Simulation summary

Q: What does r2SCAN give for monoclinic Ag$_2$CrF$_8$ in P2$_1$/c?
A: The shear modulus is 9 GPa and the Young's modulus is 24 GPa.

Task: estimate the an optimally tuned hybrid with spin-orbit coupling result for β-NaFeO2-type InLiS$_2$.
Answer: calculated band gap 4.01 eV
As measured, it has a band gap of 3.57 eV (orthorhombic, direct).

Q: What does r2SCAN+rVV10 give for SrAu2 in Imma?
A: The magnetic moment is 0.00 μB/atom.

Task: estimate the r2SCAN+rVV10 result for orthorhombic BaS$_4$Y$_2$ in Pnma.
Answer: volume 25.5 Å³/atom

Q: What does r2SCAN give for ZrNbN in P4/nmm?
A: The elongation of the equilibrium shape is 1, the flatness of the equilibrium shape is 1.05, the share of the equilibrium shape on its main form of face is 42 %, the mean surface energy of the equilibrium shape is 1.989 J/m², the formation energy of a 5 nm particle is -1.015 eV per atom and the sphericity of the equilibrium shape is 0.88.

Task: estimate the HSE06+D3 result for orthorhombic Bi$_2$O$_6$Te in Cmce.
Answer: formation energy -1.18 eV/atom

Q: What does r2SCAN+U give for orthorhombic GeMn$_2$O$_4$ in Pnma?
A: The density is 4.78 g/cm³ and the energy above competing phases is -23 meV/atom.
Experimentally, it has a density of 4.82 g/cm³ (α, olivine type, X-ray density).

Task: estimate the r2SCAN+rVV10 result for the (10-12) surface of CaIn2 in P63/mmc.
Answer: work function 3.52 eV

Task: estimate the r2SCAN result for triclinic AlFe$_4$Tc in P$\bar{1}$.
Answer: density 7.73 g/cm³, energy above competing phases 106 meV/atom, cohesive energy 4.83 eV/atom and states at Fermi level 0.64 per eV per atom

Task: estimate the r2SCAN, against HSE06's band edges result for Mg in an interstitial position (Mg$_\text{i}$) in rhombohedral B$_6$CaO$_{18}$SnSr$_6$ in R$\bar{3}$.
Answer: defect's donor level, below the conduction-band bottom 2.42 eV and defect's deepest level, from the nearer band edge 2.42 eV

Q: What does r2SCAN, against HSE06's band edges give for a substitutional Cr impurity at the Al site (Cr$_\text{Al}$) in monoclinic AlCdCuS$_3$ in Cm?
A: The defect's acceptor level, above the valence-band top is 1.30 eV, the defect's deepest level, from the nearer band edge is 0.63 eV, the peak of the defect's emission is 1.00 eV and the defect's classical barrier to capture is 0.84 eV.

Q: What does r2SCAN+rVV10 give for orthorhombic Ca$_2$CdSb$_2$ in Pnma?
A: The calculated band gap is 0.59 eV.

Q: What does r2SCAN give for SrTa2Ir2 in I4/mmm?
A: The volume is 21.3 Å³/atom.

Q: What does r2SCAN give for monoclinic CoFeSb$_4$ in P2/m?
A: The shear modulus is 70 GPa and the Young's modulus is 167 GPa.

Task: estimate the r2SCAN result for Y4ScSi2B8 in P4/mbm.
Answer: density 4.41 g/cm³, energy above competing phases 4 meV/atom, cohesive energy 6.07 eV/atom and states at Fermi level 0.28 per eV per atom

Q: What does the study of adsorption in HSE06 (starting from r2SCAN's structures) give for the (001) surface of Hf3NiGe3 in C2/m?
A: The adsorption energy of S by HSE06 is -2.16 eV.

Q: What does GW (G₀W₀@r2SCAN) give for zinc-blende BeTe (start: r²SCAN)?
A: The calculated band gap is 3.23 eV.
As measured, it has a band gap of 2.8 eV.

Q: What does PBEsol give for LaRu4Sb12 in Im-3?
A: The bulk modulus is 107 GPa.
When LaRu4Sb12 (Im-3) is measured, the bulk modulus is 98 GPa (filled skutterudite).

Task: estimate the r2SCAN result for a dilute Mg solute in Ti8CN2 in C2/m.
Answer: heat of solution of Mg 1.72 eV, heat of solution of Mg at saturation 1.72 eV and change of volume by one atom of Mg 1.6 Å³

Task: estimate the the study of doping limits (r2SCAN+rVV10, against HSE06's band edges) result for cubic Mg$_2$Si.
Answer: n-type doping limit below the conduction-band bottom -0.694 eV and p-type doping limit above the valence-band top -0.30 eV

Task: estimate the HSE06 result for cubic pyrochlore Ca$_2$Nb$_2$O$_7$.
Answer: calculated least direct gap 2.93 eV

Q: What does HSE06 give for monoclinic AgAsO$_2$ in C2?
A: The calculated least direct gap is 3.82 eV, the calculated band gap with spin-orbit coupling is 3.71 eV, the density is 5.17 g/cm³ and the energy above competing phases is 38 meV/atom.

Q: What does optB86b-vdW give for HfTeSe4 in P2/m?
A: The exfoliation energy is 21.8 meV/Å².

Task: estimate the r2SCAN+U result for Cu7MnCr8O32 in P-1.
Answer: shear modulus 39 GPa and Young's modulus 102 GPa